Calculated properties

formula & space group & case & functional & remark & result & expt. \\
\hline
In2Ga2MgCdO8 & Pm & - & DFT (PBE) & doubtful: it includes the strain energy of another functional's geometry & energy relative to the composition-weighted average of InGaMgO$_4$ and InGaCdO$_4$ in their R3m forms 6.991 meV/atom & - \\
LuAlB$_4$ (lutetium aluminum boride) & #65 & - & vdW-DF-C09 & doubtful: it includes the strain energy of another functional's geometry & formation energy per atom -0.6 eV/atom & - \\
InCd$_2$SbS$_4$Br$_2$ & #8 & - & PET-MAD-S 1.6 (machine-learned potential) & - & shear modulus (VRH average) 11.52 GPa; E$_{VRH}$ 30.46 GPa; maximum zone-centre phonon frequency ω$_{max}$ of the modelled cell 332.6 cm^-1; Poisson's ratio ν$_H$ in the Hill approximation 0.322; polycrystalline longitudinal sound velocity 3.084 km s⁻¹; transverse sound velocity v$_t$ of the polycrystalline aggregate 1.580 km s⁻¹ & - \\
GaAlInBP$_4$ & #6 & - & DFT (PBE) & - & a 6.608 Å; unit cell dimension b 3.804 Å; c 6.646 Å & - \\
InAlN$_2$ (indium aluminum nitride) & #156 & (11$\bar{2}$0) slab, slab thickness = 5.0 Å & DFT (PBEsol) & - & valence band maximum below the vacuum level 5.2 eV & - \\
YSc$_2$InN$_4$ (yttrium scandium indium nitride) & #119 & - & PET-MAD-S 1.6 (machine-learned potential) & - & formation energy per atom -1.6 eV/atom & - \\
Ga2SeS & Pmn21 & (100) surface, 5.6 Å film & DFT-LDA & doubtful: it includes the strain energy of another functional's geometry & specific surface energy 0.8 J/m^2 & - \\
GaIn$_3$Sb$_3$P & #160 & - & DFT (PBEsol) & doubtful & shear modulus (VRH average) 23.99 GPa; E$_{VRH}$ 61.93 GPa; Poisson's ratio ν$_H$ in the Hill approximation 0.291; hardness (Vickers, empirical estimate) 3.623 GPa; polycrystalline longitudinal sound velocity 3.844 km s⁻¹; transverse sound velocity v$_t$ of the polycrystalline aggregate 2.089 km s⁻¹ & - \\
InGaAlN3 & Cm & - & LAK & - & hole effective mass (harmonic mean over directions) 0.632 m₀ & - \\
orthorhombic OsB2 & Pmmn & - & PET-MAD-S 1.6 (machine-learned potential) & - & formation energy per atom -0.3 eV/atom & - \\
WZ gallium arsenide & - & (10$\bar{1}$0) slab, slab thickness = 13.8 Å & HSE06@PBE & - & calculated minimum direct band gap 1.512 eV & bulk GaAs (sphalerite, F-43m): band gap = 1.42 eV (298 K) \\
normal spinel magnesium gallate & - & - & HSE06 hybrid DFT & - & calculated VBM–CBM gap 5.1 eV & - \\
intermetallic Li$_2$CdPb & #225 & Hg$_\text{Cd}$ center, 1 of 8 replaced & DFT (PBEsol) & doubtful & density of states within about 0.4 eV of the Fermi energy 0.270 states/eV per atom & - \\
CrFeN2 & P3m1 & - & RPBE & - & density of states within about 0.4 eV of the Fermi energy 0.693 states/eV per atom; spin polarization near the Fermi level 3.26 %; maximum site-projected spin moment 1.860 μ_B & - \\
SnGeSe$_4$ & - & 2D sheet & HSE06 hybrid DFT & - & electron affinity (EA) 5.4 eV & - \\
W3MoS5Se3 & Pm & neutral Mo-on-Se antisite (next to 1 Mo and 2 W), 24-atom cell & rev-vdW-DF2 & - & calculated energy of the lowest unoccupied state relative to the highest occupied state 0.000 eV & - \\
FeSb2 & Pnnm & (010) surface, 6.4 Å film & r2SCAN meta-GGA & doubtful & E$_{vac}$ − E$_F$ 4.8 eV & - \\
PbSnI$_6$ (lead tin iodide) & #146 & - & HSE03 & - & calculated minimum direct band gap 1.173 eV & - \\
Ge$_2$Al$_2$S$_5$ & #164 & - & rev-vdW-DF2 & - & formation energy per atom -0.8 eV/atom & - \\
Al$_3$Ga$_2$NP$_4$ & #8 & - & DFT (PBE) & - & hole effective mass (harmonic mean over directions) 0.315 m₀ & - \\
WC-type niobium nitride & - & (11$\bar{2}$0) slab, slab thickness = 4.4 Å & DFT (PBEsol) & - & E$_{vac}$ − E$_F$ 3.9 eV & NbN (phase not stated): work function = 3.92 eV \\
MgO & Fm-3m & neutral F interstitial, 32-atom cell, O-rich & PBE+D3(BJ) & doubtful: it includes the strain energy of another functional's geometry & defect formation enthalpy ΔH$_f$ 2.9 eV & - \\
ThCu2Si2 & I4/mmm & (100) surface, 4.1 Å film & r²SCAN+D3(BJ)-ATM & - & specific surface energy 1.9 J/m^2 & - \\
intermetallic VW & #65 & (010) slab, slab thickness = 6.6 Å & DFT (PBEsol) & - & average nearest-neighbor distance ⟨d$_{NN}$⟩ 2.614 Å; vertical distance between the film's topmost and bottommost nuclei 4.359 Å; minimum distance between any two atoms 2.600 Å & - \\
CuPt-ordered InGaSb2 & R3m & (11-20) surface, 4.5 Å film & DFT (PBEsol) & - & electron affinity (EA) 3.8 eV & - \\
Ga2PAs & P3m1 & (11-20) surface, 5.9 Å film & DFT (PBEsol) & - & valence band maximum below the vacuum level 5.5 eV & - \\
AlB$_2$N$_2$P & #44 & (100) slab, slab thickness = 6.4 Å & PET-MAD-S 1.6 (machine-learned potential) & - & specific surface energy 2.3 J/m^2 & - \\
Re$_2$C (rhenium carbide) & #194 & (10$\bar{1}$0) slab, slab thickness = 7.4 Å & PBEsol+SOC & - & E$_{vac}$ − E$_F$ 5.1 eV & - \\
SnGeN$_2$ & #46 & (010) slab, slab thickness = 11.7 Å & DFT (PBE) & - & specific surface energy 1.0 J/m^2 & - \\
LaSi2TaO8 & I-4m2 & (100) surface, 10.3 Å film & HSE06@PBE & - & electron affinity (EA) 3.2 eV & - \\
Mg$_2$SSe & #160 & In$_\text{Mg}$ center (next to 3 S and 1 Se), 1 of 14 replaced & MACE-MPA-0 (machine-learned potential) & - & ΔE$_{sub}$ 2.2 eV & - \\
VTa$_2$Si$_3$C$_6$ & #156 & N$_\text{C}$ center (next to 3 Si and 1 V), N doping level: 16.7% & DFT (PBE) & - & density of states within about 0.4 eV of the Fermi energy 0.413 states/eV per atom; spin polarization near the Fermi level 15.95 %; total spin magnetic moment of the cell 0.514 μ_B; maximum site-projected spin moment 0.419 μ_B & - \\